Simulation summary

Task: estimate the DFT-PBE result for a sheet of Ti2Sn2Te3SSe4 (remark: doubtful: the cell and its end members may not have kept one structure).
Answer: energy of mixing from TiSnS2Se2 and TiSnTe2Se2 as such sheets -10.46 meV/atom